Calculated properties

With r2SCAN, we obtain for Zr2Fe3Ni [R-3m] a largest atom-resolved magnetic moment of 2.47 Bohr magnetons, a net magnetization of 0.00 T, an abs(P(EF)) of 0.0 % and an energy gain of the FM state over the most stable alternative spin configuration of -57 meV per magnetic atom. Calculations on LiSeH [P4_1] with r²SCAN+rVV10 yield a pressure coefficient of the mean refractive index of 30.76 10⁻³ per GPa, a maximum M2 (longitudinal acoustic mode) of 38.58 10⁻¹⁵ s³/kg and a maximum n⁷p²/(ρv) for Brillouin scattering of 693 10⁻⁹ m² s/kg. Calculations on Ba5H2S2I4 [Cmcm] with r2SCAN yield a net magnetic moment μ of 0.00 μB/atom. With HSE06, we obtain for ZnS2 [Pa-3] a calculated energy band gap of 2.50 eV. As measured, it has a band gap of 2.7 eV. Calculations on Cs2MgI2Br2 [I4/mmm] with r²SCAN+rVV10 yield a net magnetic moment μ of 0.00 μB/atom. With r²SCAN+rVV10, we obtain for Na2KBP2 [P2_1/c] a crystal density of 1.79 g/cm3, a formation energy ΔEcp relative to the most competing phases of 4 meV/atom and a crystal binding energy relative to isolated atoms of 3.27 eV atom⁻¹. Calculations on lutetium silicide (LuSi) [Cmcm] with r2SCAN yield a net magnetic moment μ of 0.00 μB/atom. Calculations on platinum iodide (PtI2) [C2/m] with r²SCAN+D4 yield a formation energy ΔEcp relative to the most competing phases of 49 meV/atom. Calculations on Nb3SbS6 [P63/mcm] with r2SCAN yield a calculated energy band gap of 0.21 eV. Calculations on HoMnO3 [Pnma] with r2SCAN (remark: 4f moments left out) yield a net magnetic moment μ of 0.00 μB/atom. Calculations on B2 AlNi with r2SCAN yield an electrical resistivity due to phonon scattering at 300 K in the direction of highest conductivity, calculated with r²SCAN of 5.48 uOhm cm, a r2SCAN electrical resistivity anisotropy ratio (max/min) of 1, a Ziman resistivity ρe-ph at T = 77 K (r²SCAN) of 0.76 uOhm cm, a r2SCAN phonon-limited TCR at 300 K of 0.37 % per K, a Drude momentum relaxation time at T = 300 K calculated with r²SCAN of 16.8 fs and an intraband plasma energy at the r2SCAN level of 7.30 eV. Calculations on Cd2AsI [I-42d] with HSE06 yield a calculated energy band gap of 1.52 eV. Calculations on CaKI2Br [Cmcm] with r²SCAN+rVV10, averaged at 300 K yield a mean hole effective mass mh* of 1.52 m₀. With r²SCAN+rVV10, we obtain for LiBeP [P63mc] a pressure coefficient of the mean refractive index of 2.54 10⁻³ per GPa, a highest photoelastic stress coefficient of 21.84 per TPa, a maximum M2 (longitudinal acoustic mode) of 9.17 10⁻¹⁵ s³/kg and a maximum n⁷p²/(ρv) for Brillouin scattering of 910 10⁻⁹ m² s/kg. With r2SCAN, we obtain for Na2Au intermetallic [Fddd] an enthalpy of formation of -0.28 eV atom⁻¹. Calculations on spinel Al2CdO4 with HSE06 yield a mean atomic volume of 10.5 Å³ per atom. Calculations on TlGeI2Cl [Cc] with r²SCAN+rVV10 yield a net magnetic moment μ of 0.00 μB/atom. With PBEsol, fully quasi-harmonic, we obtain for thorium platinum germanide (Th2PtGe2) [P6_3mc] an average linear CTE at 300 K from full quasi-harmonic PBEsol calculations of 10.1 ppm/K. With r2SCAN, we obtain for CuCd intermetallic [Fd-3m] a calculated energy band gap of 0.00 eV. With HSE06, we obtain for Cu2CdSiO4 [C222] an enthalpy of formation of -1.53 eV atom⁻¹. With r2SCAN, we obtain for CuSi2P3 [Cc] a mean atomic volume of 17.8 Å³ per atom. Calculations on ScLi4SeBr5 [C2/m] with r2SCAN (remark: without LO-TO splitting) yield a highest optical phonon frequency at Γ of 302 cm-1. With r²SCAN+rVV10, we obtain for potassium zinc arsenide (KZn4As3) [R-3m] a mean atomic volume of 21.4 Å³ per atom. Calculations on K2CsAs7P4 [P-1] with r²SCAN+rVV10 yield a crystal density of 3.41 g/cm3, a formation energy ΔEcp relative to the most competing phases of 31 meV/atom and a crystal binding energy relative to isolated atoms of 3.06 eV atom⁻¹. With HSE06, we obtain for Li4BN5 [Cmmm] an ε(0) of 5.6. With r2SCAN, we obtain for L10 ZnPd [P4/mmm] a ρph(300 K) along the most conductive axis of 2.70 uOhm cm, a ratio of the largest to the smallest principal resistivity of 1.85, a Ziman resistivity ρe-ph at T = 77 K (r²SCAN) of 0.71 uOhm cm, a r2SCAN phonon-limited TCR at 300 K of 0.35 % per K, a Drude momentum relaxation time at T = 300 K calculated with r²SCAN of 22.8 fs and an intraband plasma energy at the r2SCAN level of 7.43 eV. Calculations on Ca2NiRhH5 [P4/mmm] with PBEsol yield a net magnetic moment μ of 0.00 μB/atom. With r2SCAN, we obtain for wurtzite-stannite CdCu2SiSe4 an enthalpy of formation of -0.47 eV atom⁻¹. Calculations on CdP4 [P21/c] with r2SCAN yield a largest principal effective mass of holes of 0.77 m₀, a separation ΔE between the top valence band and the next lower band at the hole band edge of 0.62 eV, a minimum CB to CB+1 separation ΔE_min around the CBM of 0.35 eV, a smallest energy separation to the next band among states near the valence band maximum of 0.53 eV, an energy of the lowest opposite-spin conduction state above the conduction band minimum of 0.00 eV and a splitting between the spin-up and spin-down valence band maxima of 0.00 eV. Calculations on zircon-type LuPO4 with HSE06 yield a net magnetic moment μ of 0.00 μB/atom. Calculations on ScZrTc4 intermetallic [F-43m] with anisotropic Eliashberg theory in r²SCAN yield a r2SCAN superconducting critical temperature from the anisotropic Eliashberg equations of 20.2 K. With r2SCAN, we obtain for barium sulfide (Ba2S3) [I4_1md] a mean atomic volume of 29.2 Å³ per atom.